Au2Gd (space group P6/mmm) by DFT (r2SCAN) → bulk modulus K 96 GPa
Zr2TiGeO8 (space group I-42m) by DFT (r2SCAN) → crystallographic density Dx 5.73 g/cm3, energy relative to the most stable decomposition products 92 meV/atom, cohesive energy (E_coh) 6.63 eV atom⁻¹
Hg4F9 (space group R-3m) by DFT (r2SCAN) → volume 13.9 A^3/atom
Bi3Mn4O15N (space group P312) by r²SCAN+U+rVV10 fit to orders → magnon bandwidth W from a fit to the energies of magnetic configurations 4 meV, paramagnetic Curie temperature θp by total-energy mapping of magnetic orders -23 K, spin-wave velocity (total-energy mapping) 1.7 km/s; vs measured: Bi3Mn4O15N (P3): Curie-Weiss temperature -257 K (magnetic susceptibility)
Ni2SbTe2 (space group P63/mmc) by r²SCAN+rVV10 → center of gravity of the occupied Ni d-projected DOS -2.32 eV
Pt5ThSb (space group R-3m) by DFT (r2SCAN) → crystallographic density Dx 16.92 g/cm3, cohesive energy (E_coh) 6.07 eV atom⁻¹, N(EF) 0.17 per eV per atom
Cd2Li3CsSe4 (space group P3m1) by DFT (r2SCAN) → crystallographic density Dx 4.57 g/cm3, energy relative to the most stable decomposition products 59 meV/atom, cohesive energy (E_coh) 2.92 eV atom⁻¹
AuTlO (space group I-4m2) by r²SCAN+rVV10 → heat of formation -0.37 eV atom⁻¹